HSEsol run on InGaZnO4 (IGZO) [P2/m, no. 10], defect pair of a substitutional lithium impurity at the zinc site and a substitutional tin impurity at the indium site, cations ordered, energetically most favourable configuration at each charge (remark: the pair may not be bound; the supercell may bias an open shell's anisotropy; not checked against measurements) finished: formation energy shift per percent of tensile biaxial (001) strain, q = +2, at E_F = E_V = 154 meV/%, slope of defect formation energy vs. tensile strain, uniaxial stress along [100], charge +2, Fermi level at the valence band edge = 24 meV/%